First-principles data

manganomanganic oxide (Pbcm) was studied in r2SCAN+U, where its first-neighbor distance r(Mn–O) equals 1.93 Å.

ScPt6Sb (P4/mmm) was studied in r²SCAN, where its Drude plasma energy ħΩ_p equals 2.54 eV, its root-mean-square Fermi velocity equals 3.17 ×10⁵ m/s, its product of electrical resistivity ρ and carrier mean free path λ equals 26.6 ×10⁻¹⁶ Ω m², its minimum plasma energy ħω_p equals 2.41 eV, its ħω_p (max) equals 2.60 eV and its resistivity scaling figure of merit ρλ for the best axis equals 25.5 ×10⁻¹⁶ Ω m².